At the r²SCAN+rVV10 level, cristobalite-like GeSe₂ (space group I4̄2d, tetragonal) shows a Pugh's ratio B/G of 1.64, a longitudinal wave velocity of 2.97 km s⁻¹, a transverse sound velocity of 1.72 km s⁻¹, a mean sound velocity vm of 1.91 km s⁻¹, a Debye temperature of 190 K and a κph,min of 0.40 W m⁻¹ K⁻¹.
According to r²SCAN+rVV10, Rb2NbCl6 (space group Fm-3m) has a calculated direct band gap of 0.50 eV.
At the r2SCAN level, RhScY (space group P2₁/m, monoclinic) shows a zz component of the Rh electric-field-gradient tensor in its principal axis system of -12.8 ×10²¹ V/m² and a Rh-site field-gradient asymmetry parameter of 0.28.
According to r2SCAN, InAuMg (space group F4̄3m, cubic) has a volume-normalised absorption cross-section of a small spherical particle in water over 400–700 nm of 31 μm²/μm³ and a volume-normalised absorption cross-section of a small spherical particle in water over 700–1350 nm of 1.9 μm²/μm³.
According to r²SCAN + SOC, BaHfP₂O₈ (space group P3̄, trigonal) has a r2SCAN+SOC band gap of 5.69 eV.
At the r²SCAN+rVV10 level, C₃₂H₂₈Co₃N₆O₁₀ (space group P1̄, triclinic) shows a mean Bader effective charge QB of N of -1.33 e, a mean Bader effective charge QB of H of 0.15 e, a mean Bader effective charge QB of Co of 1.38 e, a mean Bader effective charge QB of C of 0.39 e and a mean Bader effective charge QB of O of -1.26 e.
At the r²SCAN+rVV10 level, Ga3HfBr7 (space group Cm) shows a hole effective mass at 3 degrees from the crystallographic c direction of 0.62 m₀, a b-axis hole effective mass of 3.3 m₀ and a hole effective mass at 3° from the a* axis of 7.7 m₀.
According to r2SCAN, PtBa₄Si₃ (space group Pmm2, orthorhombic) has a bulk elastic modulus of 33 GPa.
According to r²SCAN+rVV10, AgBa₆N₂ (space group C2/m, monoclinic) has a net magnetization of 0.03 Bohr magnetons per atom.
At the r2SCAN level, MnNi4Zn7 (space group P-1) shows a calculated E_gap of 0.00 eV.
At the r2SCAN level, Ni₂La₃Si₂N₃ (space group I4/mmm, tetragonal) shows a reflection dip wavelength λ_dip of 620 nm and a R at the reflectance dip of 24 %.
According to r²SCAN+U, ScCo₃Tl₂F₁₂ (space group C2/m, monoclinic) has a plasma frequency of 0.66 eV, a vF,rms of 0.70 ×10⁵ m/s, a ρλ of 88.0 ×10⁻¹⁶ Ω m², a smallest principal plasma frequency of 0.07 eV, a largest intraband plasma frequency of 1.02 eV and a ρ0λ along the best axis of 40.8 ×10⁻¹⁶ Ω m².